Formula; System; Method; Remark; Ionization rate constant K_iz for Maxwellian electrons at T_e = 2 eV [m³/s]; Ionization rate constant K_iz for Maxwellian electrons at T_e = 3 eV [m³/s]; Ionization rate constant K_iz for Maxwellian electrons at T_e = 5 eV [m³/s]; Ionization rate constant K_iz for Maxwellian electrons at T_e = 10 eV [m³/s]
gaseous SnCl(OH)3; name: chlorotrihydroxotin; binary-encounter-Bethe (BEB) theory on Hartree-Fock orbitals with an ωB97M-V threshold; not checked against measurements; 1.1e-16; 1.3e-15; 1e-14; 6.4e-14
gaseous SeMeBr; name: bromo(methyl)selenium; binary-encounter-Bethe (BEB) theory on Hartree-Fock orbitals with an ωB97M-V threshold; not checked against measurements; 5.2e-16; 3.5e-15; 2e-14; 9.1e-14
gaseous ClO; name: chlorine monoxide; binary-encounter-Bethe (BEB) theory on Hartree-Fock orbitals with an ωB97M-V threshold; not checked against measurements; 4.8e-17; 5e-16; 4e-15; 2.4e-14
gaseous MnS2; name: manganese disulfide; binary-encounter-Bethe (BEB) theory on Hartree-Fock orbitals with an ωB97M-V threshold; "not checked against measurements; its ionization threshold is unsure; Hartree-Fock's electronic state may differ from DFT's; spin-contaminated"; 4.8e-16; 3.5e-15; 2e-14; 8.9e-14
gaseous MoO2F2; name: difluorodioxomolybdenum; binary-encounter-Bethe (BEB) theory on Hartree-Fock orbitals with an ωB97M-V threshold; "not checked against measurements; Hartree-Fock's electronic state may differ from DFT's"; 2.5e-17; 3.6e-16; 3.9e-15; 3.1e-14
gaseous CClBrI2; name: bromochlorodiiodomethane; binary-encounter-Bethe (BEB) theory on Hartree-Fock orbitals with an ωB97M-V threshold; not checked against measurements; 7.2e-16; 5.5e-15; 3.3e-14; 1.5e-13
gaseous Ti(SH)3; name: tris(sulfanyl)titanium; binary-encounter-Bethe (BEB) theory on Hartree-Fock orbitals with an ωB97M-V threshold; "not checked against measurements; its ionization threshold is unsure; Hartree-Fock's electronic state may differ from DFT's"; 7.8e-16; 5.3e-15; 2.9e-14; 1.3e-13
gaseous AlCl3(NCMe); name: (acetonitrile)trichloroaluminium; binary-encounter-Bethe (BEB) theory on Hartree-Fock orbitals with an ωB97M-V threshold; not checked against measurements; 3.2e-16; 3.1e-15; 2.2e-14; 1.2e-13
gaseous AuMe2; name: dimethylgold; binary-encounter-Bethe (BEB) theory on Hartree-Fock orbitals with an ωB97M-V threshold; "not checked against measurements; Hartree-Fock's electronic state may differ from DFT's"; 3.9e-16; 2.8e-15; 1.7e-14; 8.5e-14
gaseous Ge(OH)(Me-amd); name: (N,N'-dimethylacetamidinato)(hydroxo)germanium; binary-encounter-Bethe (BEB) theory on Hartree-Fock orbitals with an ωB97M-V threshold; not checked against measurements; 7.4e-16; 4.6e-15; 2.6e-14; 1.3e-13
gaseous BeH2; name: beryllium dihydride; binary-encounter-Bethe (BEB) theory on Hartree-Fock orbitals with an ωB97M-V threshold; not checked against measurements; 6.5e-17; 6.6e-16; 4.8e-15; 2.4e-14
gaseous Sn(O)Me; name: methyloxotin; binary-encounter-Bethe (BEB) theory on Hartree-Fock orbitals with an ωB97M-V threshold; "not checked against measurements; its ionization threshold is unsure"; 3.8e-16; 2.5e-15; 1.4e-14; 6.3e-14
gaseous Zr(OtBu); name: (tert-butoxo)zirconium; binary-encounter-Bethe (BEB) theory on Hartree-Fock orbitals with an ωB97M-V threshold; "not checked against measurements; Hartree-Fock's electronic state may differ from DFT's"; 3.1e-15; 1.2e-14; 4.5e-14; 1.6e-13
gaseous SiH2I2; name: diiodosilane; binary-encounter-Bethe (BEB) theory on Hartree-Fock orbitals with an ωB97M-V threshold; not checked against measurements; 6.3e-16; 4.8e-15; 2.8e-14; 1.2e-13
gaseous BMe3(NMe3); name: trimethyl(trimethylamine)boron; binary-encounter-Bethe (BEB) theory on Hartree-Fock orbitals with an ωB97M-V threshold; not checked against measurements; 4.9e-16; 3.9e-15; 2.7e-14; 1.4e-13
gaseous MoF3(NH2); name: amidotrifluoromolybdenum; binary-encounter-Bethe (BEB) theory on Hartree-Fock orbitals with an ωB97M-V threshold; "not checked against measurements; Hartree-Fock's electronic state may differ from DFT's"; 1.1e-16; 8.8e-16; 6.6e-15; 4.3e-14
gaseous Y(OH); name: hydroxoyttrium; binary-encounter-Bethe (BEB) theory on Hartree-Fock orbitals with an ωB97M-V threshold; "not checked against measurements; Hartree-Fock's electronic state may differ from DFT's"; 3.2e-15; 1.2e-14; 3.7e-14; 1e-13
gaseous TiCp2Me; name: bis(cyclopentadienyl)(methyl)titanium; binary-encounter-Bethe (BEB) theory on Hartree-Fock orbitals with an ωB97M-V threshold; "not checked against measurements; Hartree-Fock's electronic state may differ from DFT's"; 2.1e-15; 1.1e-14; 5.1e-14; 2.2e-13
gaseous ZnH(NMe2); name: (dimethylamido)hydridozinc; binary-encounter-Bethe (BEB) theory on Hartree-Fock orbitals with an ωB97M-V threshold; not checked against measurements; 5.3e-16; 3.1e-15; 1.7e-14; 7.9e-14
gaseous Nb(NtBu)H; name: (tert-butylimido)hydridoniobium; binary-encounter-Bethe (BEB) theory on Hartree-Fock orbitals with an ωB97M-V threshold; "not checked against measurements; Hartree-Fock's electronic state may differ from DFT's"; 1.2e-15; 6.4e-15; 3.3e-14; 1.5e-13
gaseous SnCp(OH); name: (cyclopentadienyl)(hydroxo)tin; binary-encounter-Bethe (BEB) theory on Hartree-Fock orbitals with an ωB97M-V threshold; not checked against measurements; 9.1e-16; 5.6e-15; 2.9e-14; 1.3e-13
gaseous Ni(OAc)2; name: bis(acetato)nickel; binary-encounter-Bethe (BEB) theory on Hartree-Fock orbitals with an ωB97M-V threshold; "not checked against measurements; Hartree-Fock's electronic state may differ from DFT's; a ground state's spin is unsure"; 1.9e-16; 1.8e-15; 1.4e-14; 8.5e-14
gaseous In(CF3)2; name: bis(trifluoromethyl)indium; binary-encounter-Bethe (BEB) theory on Hartree-Fock orbitals with an ωB97M-V threshold; not checked against measurements; 1.7e-16; 1.2e-15; 8e-15; 5.1e-14
gaseous H2Se; name: hydrogen selenide; binary-encounter-Bethe (BEB) theory on Hartree-Fock orbitals with an ωB97M-V threshold; not checked against measurements; 2.3e-16; 1.6e-15; 9.5e-15; 4.3e-14